CaMg2Cu4 (space group I4/mmm) was studied in PBEsol, where its average DOS within approximately ±0.2 eV of the Fermi level equals 0.341 states/eV per atom. Within MS-B86bl, a (010) film of CaZr5N6 (about 15 Å thick ({110} on the underlying cubic axes), with As for the outermost N) is found to have an average DOS within approximately ±0.2 eV of the Fermi level of 0.362 states/eV per atom. Within SOGGA, the (110) surface of HfRhCuZn (space group F-43m) (6.6 Å film) is found to have an average DOS within approximately ±0.2 eV of the Fermi level of 0.672 states/eV per atom. Al5 Co1 Cu4 (100) (space group C2/m) (15.0 Å thick) was studied in HSE06, where its average DOS within approximately ±0.2 eV of the Fermi level equals 0.300 states/eV per atom. Within PBEsol, Co1 Sc4 (101) (space group I4/m) (8.9 Å thick) is found to have an average DOS within approximately ±0.2 eV of the Fermi level of 1.368 states/eV per atom. Within vdW-DF-cx, Cs1 Se2 V1 (001) (space group C2/c) (10.6 Å thick) is found to have an average DOS within approximately ±0.2 eV of the Fermi level of 0.655 states/eV per atom, a spin polarisation in the vicinity of the Fermi level of 50.20 % and a maximum atom-resolved spin moment of 2.224 μ_B. A film, in (010) orientation, of Al1 Ni5 (approx. thickness: 11 Å, orientation: {110} (parent cubic basis)) was studied in HSE06, where its average DOS within approximately ±0.2 eV of the Fermi level equals 0.265 states/eV per atom, its spin polarisation in the vicinity of the Fermi level equals -31.64 % and its maximum atom-resolved spin moment equals 0.832 μ_B. Within LDA (VWN), Ba3 Sr1 (11-20) (space group P-6m2) (8.6 Å thick) (remark: doubtful) is found to have an average DOS within approximately ±0.2 eV of the Fermi level of 1.534 states/eV per atom.